First-principles data

Within r²SCAN + spin-orbit coupling + Boltzmann transport with a constant relaxation time, Nb₂SnC MAX phase (P6₃/mmc) (r2SCAN structure) (remark: the same calculation in r2SCAN missed its lab check on Hall coefficients for a constant mean free path; a component's sign depends on the scattering that is assumed) is found to have an ordinary R_H (B ∥ a, B → 0, 295 K) of -3.48 ×10⁻¹⁰ m³/C, an ordinary Hall resistivity per unit field ρ_H/B at 295 K for weak B along c (negative for electron-like conduction) of -0.234 ×10⁻¹⁰ m³/C and a low-field ordinary Hall constant at 295 K, averaged over field directions (positive if hole-like) of -2.40 ×10⁻¹⁰ m³/C.
the gas-phase reaction Se(OtBu)2 + H2O → Se(OH)(OtBu) + tBuOH was studied in PBE0-D3(BJ) (remark: not checked against measurements; the barrier from the reactants' complex may be much higher), where its ΔH^‡ at 298 K for one step, referenced to isolated reactants equals 125.2 kJ/mol and its ΔS‡ (298 K, 1 bar), one step, relative to separated reactants equals -154 J/(mol K).
An O atom (bonded to 1 In and 3 Zn; 3.05 Å from the defect) at an O vacancy holding one H (charge +1; as H on metal; the missing O was bonded to 2 In, 1 Ga and 1 Zn; nearest metals Ga at 2.0 Å, In at 2.3 Å, In at 2.5 Å, Zn at 2.5 Å and In at 3.4 Å) in amorphous mixed oxide of indium, gallium and zinc in the atomic proportions 5:1:3 was studied in HSE06 on r²SCAN geometries (remark: such values missed their lab check; a learned potential made the glass), where its NQCC C_Q for ¹⁷O equals 1.51 MHz.
Within optB86b-vdW on r²SCAN geometries, Li migration by the vacancy mechanism in Mo (Im-3m) (on Mo's site, paired with a vacancy of Mo) (remark: the same calculation in r2SCAN missed its lab check on differences between solutes) is found to have an activation energy of diffusion with equilibrium vacancies of 4.11 eV and a Q at fixed vacancy concentration of 1.21 eV.
The point defect Taᵢ in ordered In₀.₁₂₅Al₀.₈₇₅N (Cm) (an ordered alloy) was studied in HSE06 hybrid DFT (remark: this charge state isn't settled), where its shortest Ta–N bond length, q = +5 equals 1.97 angstrom, its shortest Ta–N bond length, q = +4 equals 1.89 angstrom, its shortest Ta–N bond length, q = +3 equals 2.05 angstrom, its shortest Ta–N bond length, q = +2 equals 2.07 angstrom, its shortest Ta–N bond length, q = +1 equals 2.03 angstrom and its shortest Ta–N bond length, q = 0 equals 2.07 angstrom.
Within r²SCAN+rVV10, an isolated Mo adatom on Ta(110) with 25% Ag in the top layer (remark: the added element's arrangement is assumed) is found to have an energy change upon incorporation by exchange with a surface atom of -2.465 eV.
Within r2SCAN meta-GGA, an In atom (bonded to 6 O; 3.86 Å from the defect) at an O vacancy holding two H (charge +2; as one H on metal and a hydroxyl; the missing O was bonded to 1 In, 1 Ga and 2 Zn; nearest metals Ga at 1.9 Å, Zn at 2.0 Å, Zn at 2.2 Å, In at 3.1 Å and Ga at 3.5 Å) in amorphous mixed oxide of indium, gallium and zinc in the atomic proportions 1:3:6 (remark: such values missed their lab check, which had only other elements; a learned potential made the glass; the sign means little, as η is near 1) is found to have a ¹¹⁵In C_Q of -169 MHz and a quadrupole asymmetry parameter η of 0.93.
H₂ coadsorbed with EtCp on Ru(101̄5) (EtCp preadsorbed at 2.4 nm⁻²) (1.69 nm² cell) was studied in rev-vdW-DF2 (remark: this method missed its lab check on clean surfaces; it may split as it lands; the clean surface's cell may differ in width), where its weakening of adsorption relative to the clean surface (positive if weaker) equals 0.33 eV.